Computed values

## bare m-ZrO2(-111) surface, N atom (bonded to 3 H, and to Zr of the surface; donating an H bond to O) of intact adsorbed NH3, adsorbate coverage of 0.75 per nm²
PBEsol ΔSCF on r2SCAN+rVV10 geometries results
remark: not checked against measurements
nitrogen 1s core-electron binding energy shift (ΔCEBE) from N bonded to 3 H in gaseous NH3: -0.10 eV

## hydroxylated monoclinic HfO2 (-111) facet with 2.3 terminal OH and 2.3 μ-OH groups per nm², N atom (in C4H13N2OSn; bonded to 2 C and Sn) of the adsorbed product of the step O-Sn(NMe2)3* + H2O → O-Sn(NMe2)2(OH)* + HNMe2 (earlier: Sn(NMe2)4 binds at O-H and loses NMe2 as HNMe2), adsorbate coverage of 0.76 per nm²
r2SCAN ΔSCF on r2SCAN+rVV10 geometries results
remark: not checked against measurements; the product may have lower forms
N 1s core-level shift relative to N bonded to 2 C and Sn in gas-phase Sn(NMe2)4: -0.13 eV
N 1s core-level shift in the initial-state approximation, referenced to N bonded to 2 C and Sn in gaseous tetrakis(dimethylamino)tin: 0.69 eV
final-state (screening) part of the N 1s shift relative to N bonded to 2 C and Sn in gaseous Sn(NMe2)4: -0.82 eV

## (101) face of alpha-cristobalite SiO2 carrying 4.9 hydroxyls per square nanometre as single silanols, N atom (in C6H17N3Zr; bonded to 2 C and Zr; one of 2 alike) of the adsorbed product of the step O-Zr(NMe2)3* + O → O-Zr(NMe2)2(NMeCH2)* + OH (earlier: Zr(NMe2)4 binds at O-H and loses NMe2 as HNMe2), adsorbate coverage of 0.61 per nm²
r2SCAN ΔSCF on r2SCAN+rVV10 geometries results
remark: not checked against measurements; the product may have lower forms
N 1s core-level shift relative to N bonded to 2 C and Zr in gas-phase Zr(NMe2)4: -0.15 eV
initial-state contribution to the N 1s core-level shift relative to N bonded to 2 C and Zr in gas-phase Zr(NMe2)4: 0.48 eV
final-state component of the N 1s XPS shift relative to N with 2 C and Zr neighbors in gaseous tetrakis(dimethylamido)zirconium: -0.63 eV

## SiO2 on Si3N4, N atom (bonded to 3 Si at 1.66 to 1.80 Å; 2.6 Å from the defect's centre; 4.0 Å into the amorphous Si3N4 from the interface) at interstitial O (charge -2; 3.2 Å into the amorphous Si3N4 from the interface) in a stack
r2SCAN ΔSCF on HSE06 geometries results
remark: atoms' shifts narrowly missed their lab check; one small model of the interface; not converged with the cell's size
N 1s binding energy shift with respect to the same atom without the defect: -1.20 eV